Simulation summary

* a-In–Ga–Zn–O with cation ratio In:Ga:Zn = 1:1:4, Zn atom (neighbours O at 1.92, 1.96, 1.97 and 2.08 Å; nearest metal In at 2.89 Å; 2.33 Å from the defect) at interstitial H (charge +1; as a hydroxyl; nearest metals Zn at 2.3 Å, Zn at 2.4 Å, Zn at 2.5 Å, Zn at 2.6 Å and In at 2.7 Å): DFT (r2SCAN) (remark: such values missed their lab check; a learned potential made the glass; the sign means little, as η is near 1) nuclear quadrupole coupling constant C_Q of ⁶⁷Zn -18.3 MHz, asymmetry parameter η of the electric field gradient tensor 0.90
* reaction of [Pb(H$_2$O)$_6$]²⁺ with HPO$_4$²⁻ in water to give [Pb(HPO$_4$)(H$_2$O)$_3$] and 3 H$_2$O, ligand, in any protonation state: phosphate: ωB97M-V/SMD//B3LYP-D4 with no outer waters (remark: this method missed its lab check; the method's mean absolute error on like measurements is 8.1 log units) log10 of the association constant at 25 °C 15.4, ΔG° of reaction at 25 °C -87.7 kJ/mol